First-principles data

DFT (r2SCAN) gives a (11-22)-oriented HfCo3B2 surface (P6/mmm) (no spin) an E_vac − EF of 4.28 eV.

r2SCAN+rVV10 gives a (111)-oriented LaInSe surface (P4/nmm) an E_vac − EF of 3.14 eV.